We ran GGA-PBEsol on hexagonal CuAl (P6/mmm, hexagonal) (uniaxial [1-100] strain of +1.2%) and found that its softest optical mode frequency at q = 0 (negative if unstable) is 74.55 cm-1.

We ran HSE06 hybrid DFT on tetragonal Al3Ni2 (I4/mmm, tetragonal) and found that its softest optical mode frequency at q = 0 (negative if unstable) is 143.8 cm-1.

We ran PET-MAD-S 1.6 (machine-learned potential) on AlB2-type zirconium diboride (shear strain of +4.5% between the [0001] and [1-100] directions) and found that its softest optical mode frequency at q = 0 (negative if unstable) is 393.5 cm-1.

We ran r2SCAN meta-GGA on monoclinic Zn2PbCs2Se3S (Cm, monoclinic) and found that its softest optical mode frequency at q = 0 (negative if unstable) is 38.86 cm-1.

We ran r2SCAN meta-GGA on monoclinic Hg4ZnMgSe4Te2 (Cm, monoclinic) (at 2 GPa) and found that its softest optical mode frequency at q = 0 (negative if unstable) is 17.04 cm-1.

When GaAl2P2N (Imm2) is calculated with PET-OMAD-S+D3(BJ) (machine-learned potential), the softest optical mode frequency at q = 0 (negative if unstable) is 104.9 cm-1, the direction-averaged lattice contribution to the thermal conductivity at 300 K is 26.08 W/mK and the directionally averaged lattice thermal conductivity at 300 K without isotope scattering is 26.42 W/mK.

We ran r2SCAN meta-GGA on trigonal ordered AlAs0.25Sb0.75 (P3m1, trigonal) (uniaxial [0001] strain of +1.5%) and found that its softest optical mode frequency at q = 0 (negative if unstable) is 45.32 cm-1, its direction-averaged lattice contribution to the thermal conductivity at 300 K is 34.33 W/mK, its lattice thermal conductivity κ_⊥ (normal to c) at 300 K is 37.46 W/mK, its c-axis κ_lat at 300 K is 28.08 W/mK and its directionally averaged lattice thermal conductivity at 300 K without isotope scattering is 35.37 W/mK.

When In5P4Sb (I-4m2) (-2% biaxial strain in the (001) plane) is calculated with PET-OMAD-S (machine-learned potential), the softest optical mode frequency at q = 0 (negative if unstable) is 37.15 cm-1.

We ran HSE06+D3 on monoclinic SiSSe (C2/m, monoclinic) (at 1 GPa) and found that its softest optical mode frequency at q = 0 (negative if unstable) is 64.20 cm-1.

We ran r²SCAN+D3(BJ)-ATM on tetragonal yttrium niobate (I4_1/amd, tetragonal) (using the YVO4 cell parameters) and found that its softest optical mode frequency at q = 0 (negative if unstable) is -98.25 cm-1, its average high-frequency dielectric constant is 3.894, its direction-averaged n(0) is 1.973 and its Δn (n_e − n_o) is 0.133.

When monoclinic GaCl2I (C2/m, monoclinic) is calculated with MACE-MPA-0+D3(BJ) (machine-learned potential), the softest optical mode frequency at q = 0 (negative if unstable) is 35.85 cm-1.

We ran HISS on rutile stannic oxide (P4_2/mnm, tetragonal) ((100) in-plane biaxial strain of +0.75%) and found that its softest optical mode frequency at q = 0 (negative if unstable) is 144.3 cm-1.

We ran GGA-PBEsol on rhombohedral Sn4Au2Pd (R-3m, rhombohedral) and found that its softest optical mode frequency at q = 0 (negative if unstable) is 27.80 cm-1.

We ran SevenNet-l3i5 (machine-learned potential) on SnPbZn2SeTe3 (Pm) and found that its softest optical mode frequency at q = 0 (negative if unstable) is 29.39 cm-1.

We ran GGA-PBEsol on trigonal VNb3Ta2C6 (P3m1, trigonal) and found that its softest optical mode frequency at q = 0 (negative if unstable) is 88.72 cm-1.

We ran r²SCAN+D3(BJ) on tetragonal AgRbC2 (P4/mmm, tetragonal) and found that its softest optical mode frequency at q = 0 (negative if unstable) is 42.36 cm-1, its average high-frequency dielectric constant is 3.215, its direction-averaged n(0) is 1.793 and its Δn (n_e − n_o) is 0.454.

We ran GGA-PBEsol on orthorhombic ordered Rb0.75K0.25I (Cmmm, orthorhombic) ((001) in-plane biaxial strain of -1%) and found that its softest optical mode frequency at q = 0 (negative if unstable) is 22.54 cm-1, its average high-frequency dielectric constant is 2.908 and its direction-averaged n(0) is 1.705.

We ran r2SCAN meta-GGA on rhombohedral ordered TiPdGe0.5Si0.5 (R3m, rhombohedral) (under biaxial strain of +2.4% in the (0001) plane, other dimensions fixed) and found that its softest optical mode frequency at q = 0 (negative if unstable) is 61.00 cm-1.

When CuAu-type PtNi is calculated with HSE06 hybrid DFT, the softest optical mode frequency at q = 0 (negative if unstable) is 163.2 cm-1.

When TaNiGa (F-43m) is calculated with HSE06 hybrid DFT, the softest optical mode frequency at q = 0 (negative if unstable) is 205.5 cm-1.

We ran SOGGA on cubic ZnAu2Ge (Fm-3m, cubic) and found that its softest optical mode frequency at q = 0 (negative if unstable) is 71.25 cm-1.

When InAl3Sb4 (I-42m) (+2% biaxial strain in the (100) plane) is calculated with GGA-PBEsol, the softest optical mode frequency at q = 0 (negative if unstable) is 53.69 cm-1.

We ran r2SCAN meta-GGA on monoclinic SnAg5 (C2, monoclinic) (under biaxial strain of -3% in the (100) plane, other dimensions fixed) and found that its softest optical mode frequency at q = 0 (negative if unstable) is 69.68 cm-1.

We ran r2SCAN meta-GGA on orthorhombic ordered Ga0.8Al0.2P0.8Sb0.2 (Imm2, orthorhombic) ((001) in-plane biaxial strain of -1%) and found that its softest optical mode frequency at q = 0 (negative if unstable) is 66.96 cm-1.

We ran GGA-PBEsol on tetragonal Al3Ni2Nb (P4/mmm, tetragonal) and found that its softest optical mode frequency at q = 0 (negative if unstable) is 128.2 cm-1, its e-ph resistivity at 300 K (I ∥ ab) is 13.01 μΩ-cm, its ρ_c (phonon-limited, 300 K) is 13.64 μΩ-cm, its λ_e-ph is 0.296 and its conduction-electron mean free path at 300 K is 11.51 nm.

We ran r2SCAN meta-GGA on monoclinic wolframite scandium niobate ((001) in-plane biaxial strain of +1%) and found that its softest optical mode frequency at q = 0 (negative if unstable) is 137.3 cm-1, its average high-frequency dielectric constant is 4.966 and its direction-averaged n(0) is 2.228.

When Pb3SnO6 (R-3) (at 3 GPa) is calculated with PET-OMat-S (machine-learned potential), the softest optical mode frequency at q = 0 (negative if unstable) is 58.44 cm-1.

We ran r2SCAN meta-GGA on monoclinic HgCd2SeTe2 (C2, monoclinic) and found that its softest optical mode frequency at q = 0 (negative if unstable) is 26.03 cm-1, its direction-averaged lattice contribution to the thermal conductivity at 300 K is 0.672 W/mK and its directionally averaged lattice thermal conductivity at 300 K without isotope scattering is 0.674 W/mK.

When monoclinic Nb2S5 (C2/c, monoclinic) is calculated with PET-OMat-S (machine-learned potential), the softest optical mode frequency at q = 0 (negative if unstable) is 45.40 cm-1.

When HBr phase III (Cmc21) (at 1 GPa) is calculated with r²SCAN+D3(BJ), the softest optical mode frequency at q = 0 (negative if unstable) is 56.17 cm-1.

When tetragonal ordered Cs1.5Rb0.5S (P-4m2, tetragonal) is calculated with PET-OMAD-S (machine-learned potential), the softest optical mode frequency at q = 0 (negative if unstable) is 14.81 cm-1, the direction-averaged lattice contribution to the thermal conductivity at 300 K is 1.061 W/mK, the lattice thermal conductivity κ_⊥ (normal to c) at 300 K is 1.079 W/mK, the c-axis κ_lat at 300 K is 1.026 W/mK and the directionally averaged lattice thermal conductivity at 300 K without isotope scattering is 1.062 W/mK.

We ran AM05 on rhombohedral HgGeF6 (R-3, rhombohedral) and found that its softest optical mode frequency at q = 0 (negative if unstable) is 96.61 cm-1.